{"formula": "HgMn2C", "sg": "R-3m, rhombohedral", "xc": "PBEsol+SOC", "computed energy band gap [eV]": 0.0}
{"formula": "C6H5FN2", "sg": "P-1, triclinic", "case": "P = 3 GPa", "xc": "LDA", "computed energy band gap [eV]": 3.3}
{"formula": "NiFeSb", "sg": "P-62m, hexagonal", "xc": "PBEsol+SOC", "remark": "not the ground state", "computed energy band gap [eV]": 0.0}
{"formula": "AlIn4P3As2", "sg": "Imm2, orthorhombic", "xc": "revTPSS", "computed energy band gap [eV]": 0.5}
{"formula": "Sn3Ge2", "sg": "Cm, monoclinic", "case": "under +2.4% shear between [100] and [010]", "xc": "HSE06", "computed energy band gap [eV]": 0.0}
{"formula": "Al2In3Sb5", "sg": "R3m, rhombohedral", "xc": "WC", "remark": "doubtful: the gap is so narrow that the bands may be crossed or inverted", "computed energy band gap [eV]": 0.1}
{"formula": "MoSeTe", "sg": "P-1", "xc": "sX-LDA", "computed energy band gap [eV]": 0.0}
{"formula": "Ga4CdSb4S", "sg": "R3m, rhombohedral", "case": "uniaxial strain ε = +1.6% along [11-20]", "xc": "vdW-DF2", "remark": "doubtful: the gap is so narrow that the bands may be crossed or inverted", "computed energy band gap [eV]": 0.0}
{"formula": "fluorite-type PtSn2", "sg": "Fm-3m", "case": "+6.75% shear strain between [110] and [001]", "xc": "AM05", "computed energy band gap [eV]": 0.0}
{"formula": "CO2", "sg": "P42/mnm, tetragonal", "case": "P = 2 GPa", "xc": "HSE06+D3", "computed energy band gap [eV]": 8.4}
{"formula": "SnMn2Se4", "sg": "I-42m, tetragonal", "case": "at the lattice parameters of Mn2GeSe4", "xc": "LDA", "computed energy band gap [eV]": 0.6}
{"formula": "V2FeBaAgNaO8", "sg": "P3m1, trigonal", "xc": "r2SCAN", "remark": "doubtful: a missing or small moment may come from starting with too little spin, or none", "computed energy band gap [eV]": 1.3}